{"formula": "α-cristobalite SiO2(101) with 4.9 single silanols per nm²", "case": "band of the wag of NH2 bonded to N (mixed with the antisymmetric Mo-Cl stretch of Cl bonded to Mo; skeletal bend at Mo bonded to three Cl, N and O; one mode per cell) at the reacting site after the step O-MoCl4* + N2H4 → O-MoCl3(NHNH2)* + HCl (earlier: MoCl5 binds at O-H and loses Cl as HCl), 1.6 nm² cell", "xc": "r2SCAN+rVV10", "remark": "not checked against measurements; the product may have lower forms", "IR intensity per cell with the field normal to the surface [km/mol]": 26}